DFT results

crystal; symmetry; method; absorption cross section per unit volume of a small sphere in water from 400 to 700 nm [μm²/μm³]; absorption cross section per unit volume of a small sphere in water from 700 to 1350 nm [μm²/μm³]
In₂La₃Mg; P-3m1; DFT (r2SCAN); 17; 4.3